DFT results

At the ωB97M-V//ωB97X-D3(BJ) level, the product complex of the gas-phase abstraction Ir(MeCp)(chd) + F → Ir(cyclo[C(CH2)CHCHCHCH])(chd) + HF (doublet; chd: 1,3-cyclohexadiene) (remark: not checked against measurements) shows an enthalpy at 298 K relative to the separated reactants of -201.3 kJ/mol. According to r2SCAN+rVV10, an O atom (bonded to C, and to Pt of the surface; accepting an H bond from O) of intact adsorbed hexafluoroacetylacetone (enol) on bare Pt(111) (coverage 0.94 per nm²) has a bond length O-C of 1.36 Å, a bond length O-Pt (to the surface) of 2.09 Å, a hydrogen-bond length from H to its acceptor (accepted from O) of 1.65 Å and a height above the adsorbate-free surface's top heavy atom of 2.0 Å. At the harmonic transition-state theory on r2SCAN+rVV10//rev-vdW-DF2 level, Si₃H₈(a) → SiH₃SiH₂SiH₂(a) + H(a) on Si-terminated Mo₃Si(110) predosed to a coverage of 14.8 F atoms/nm² (periodic surface cell of 1.35 square nanometres) (remark: the same calculation in rev-vdW-DF2 missed its lab check on clean surfaces' barriers; the layer has a lower arrangement that the search missed; the surface itself rearranges; counts from the reactant's rearranged layer; the top may be too high, as its layer is in a higher form than the reactant's; may include a further rebuilding of the surface; any barrier to entering the layer is left out) shows a log10 of the reaction probability per collision from the gas (300 °C, if the layer doesn't block it) of -5.6. According to DFT-HSE06, near-interface C interstitial in the nitrided SiO₂/4H-SiC(11-20) stack (0.9 Å into the 4H-SiC from interface 2, bonded to 1 O at charge +2, bonded to 1 N + 3 Si at charge -2) (remark: one site in one model; this method missed its lab check) has an isotropic N-14 hyperfine coupling of the atom with the most spin (charge state +1) of 21.8 MHz.